First-principles data

Crystal & System & Theory & Remark & ²⁷Al Fermi contact coupling A$_{iso}$ [MHz] & ²⁷Al dipolar hyperfine coupling b (A$_{∥}$ = a$_{iso}$ + 2b) [MHz] \\
\hline
AlN (aluminium nitride) & silicon-vacancy pair (Si$_\text{Al}$–Vac$_\text{N}$), charge -1, spin 1/2, about Cs symmetry, nucleus: Al with 4 N at 1.89 to 1.91 Å, 3.33 Å from the atom with the most spin, mean of 2 alike & HSE06 hybrid DFT & the isotropic part lacks core polarization & 17.7 & 1.11 \\